Calculated properties

When BHF adsorbed on Mo(111) is calculated with rev-vdW-DF2, the shortest B-Mo distance (adsorbate B, surface Mo) is 2.28 Å, the shortest H-Mo distance (adsorbate H, surface Mo) is 1.87 Å, the shortest F-Mo distance (adsorbate F, surface Mo) is 2.43 Å, the d(B–H) in the adsorbate is 1.32 Å and the d(B–F) in the adsorbate is 1.44 Å.